Computed values

Calculations on gaseous FeCpCl (name: chloro(cyclopentadienyl)iron) with G0W0@ωB97X-D3(BJ)//ωB97X-D3(BJ) (remark: not checked against measurements) yield a binding energy of the occupied level numbered 7 from the HOMO, degenerate sets counted once of 12.0 eV, a binding energy of the occupied level numbered 8 from the HOMO, degenerate sets counted once of 12.3 eV, a binding energy of the occupied level numbered 9 from the HOMO, degenerate sets counted once of 13.1 eV, a binding energy of the occupied level numbered 10 from the HOMO, degenerate sets counted once of 13.2 eV, a binding energy of the occupied level numbered 11 from the HOMO, degenerate sets counted once of 13.7 eV and a binding energy of the occupied level numbered 12 from the HOMO, degenerate sets counted once of 13.7 eV.